Simulation summary

Q: What does HSE give for a neutral vacant Sc site (11-fold site) in rhombohedral Ni2RhSc4 [R-3m] (28 atoms per supercell, pure elements as reference) (remark: doubtful: it includes the strain energy of another functional's geometry)?
A: The E_f is 1.91 eV.

Task: estimate the LDA result for tetragonal Ga2MoNb2 [P4/mbm].
Answer: density of states within about 0.4 eV of the Fermi energy 0.461 states/eV per atom

Q: What does HSE give for the (110) surface of Nb3IrPt2 [P4/mmm] (6.0 Å film)?
A: The calculated bandgap energy is 0.00 eV.

Q: What does MVS give for a neutral Te antisite on the S site (site 1 of 3) in monoclinic Pb4S3Te [Pm] (supercell of 32 atoms)?
A: The calculated maximum gap around the Fermi energy is 0.557 eV and the calculated ε(lowest unoccupied) − ε(highest occupied) is 0.557 eV.

Q: What does WC give for FePd2Zn [P4/mmm]?
A: The net magnetization is 0.84 μ_B/atom.

Task: estimate the r²SCAN result for Al on the B site in orthorhombic CuBSSe [I2_12_12_1] (1 out of 10).
Answer: unit cell dimension a 5.070 Å, b lattice parameter 5.250 Å, c lattice constant 9.520 Å, average nearest-neighbor distance at the 4-coordinate dopant site 2.288 Å and ΔV/V (per-atom volumes) 2.793 %

Task: estimate the TASK result for vanadium on the Mo site in molybdite (MoO3) (x_V = 25%) (remark: doubtful).
Answer: total magnetic moment per cell 0.989 μ_B and largest single-site spin moment (m_max) 0.590 μ_B

Q: What does HSE give for orthorhombic VTi2O6 [Pnnm]?
A: The E_form is -2.96 eV/atom.

Task: estimate the BEEF-vdW result for tetragonal Ga2CuAg2 [I4mm].
Answer: density of states within about 0.4 eV of the Fermi energy 0.312 states/eV per atom

Task: estimate the r²SCAN result for As on the Se site in rhombohedral Hg3CdSeTe3 [R3m] (1 out of 4).
Answer: calculated ε(lowest unoccupied) − ε(highest occupied) 0.000 eV

Task: estimate the HSE result for a neutral Zr-on-Ti antisite in Zr2TiAu [P4/mmm] (32-atom cell, from the pure elements) (remark: doubtful: it includes the strain energy of another functional's geometry).
Answer: E_f 0.05 eV

Task: estimate the PET-MAD-S 1.6+D3(BJ) (machine-learned potential) result for a neutral vacant Bi site (site 1 of 2) in trigonal Bi2SbSe3 [P-3m1] (36 atoms per supercell, pure elements as reference).
Answer: E_f 2.10 eV